A sheet of TiSSe [No. 160] (1-layer-thick film) was studied in PW91, where its E_vac − E_CBM equals 5.73 eV. The (110) surface of zinc-blende AlAs [F-43m] (12.2 Å film) was studied in LAK, where its E_vac − E_CBM equals 4.07 eV. In the lab, AlAs (F-43m) shows an electron affinity of 3.5 eV (approximate value). A sheet of Sb₂SeTe₂ [No. 160] (1-layer-thick film) was studied in LDA (remark: doubtful), where its E_vac − E_CBM equals 4.30 eV. A (010)-oriented surface of Ge₃SSeTe [No. 8] (7.9 Å thick layer) was studied in PBEsol, where its E_vac − E_CBM equals 4.14 eV. A sheet of ordered BiSbSe₀.₅Te₂.₅ [No. 6] (2-layer stack) was studied in HSE06 (remark: doubtful), where its E_vac − E_CBM equals 4.45 eV. A sheet of BiSbSTe2 [R3m] (2 layers) was studied in PBE+D3(BJ) (remark: doubtful), where its E_vac − E_CBM equals 4.02 eV. The (110) surface of RbNaF2 [P4/mmm] (7.9 Å film) was studied in PBEsol, where its E_vac − E_CBM equals 1.03 eV. The (110) surface of tetragonal zircon BiVO4 [I41/amd] (7.8 Å film) was studied in PBE+U, where its E_vac − E_CBM equals 4.97 eV.